| formula | symmetry | case | functional | mean radial shift ⟨Δr⟩ of the defect's first neighbours (negative if inward) [angstrom] | maximum atomic displacement in the host lattice [angstrom] |
|---|---|---|---|---|---|
| CaCu11Si | P-1 | neutral Cu vacancy (next to 8 Cu and 2 Si), 26-atom cell | r2SCAN | -0.049 | 0.088 |